## BaK3Sb4YZr in #1
r²SCAN results
calculated Kane energy at the minimum direct band gap: 0.08 eV

## CaAcSb2 in P63/mmc
r²SCAN results
atomic volume: 36 Å^3/atom

## CuGaHgTe4Zn in #82, temperature: 900, bands: hse06, carriers: holes, doping: 19
phonons at Γ and the response to a field (r2SCAN) results
static permittivity entered in the AMSET transport calculation: 14.9
effective polar-optical-phonon (POP) energy: 14 meV

## PReRu in #62
r²SCAN results
atomic volume: 13 Å^3/atom

## LiSc3S4 in R-3m
r2SCAN+rVV10 results
atomic volume: 18 Å^3/atom

## Fe3GaSn2 in P6/mmm
r²SCAN results
net magnetic moment μ: 0.0 μB/atom

## Sc3Hf2WOs6 in P-3m1
r²SCAN results
incompressibility: 228 GPa

## SbScSe in #129, (001) surface
r²SCAN results
surface energy γ: 0.5 J m⁻²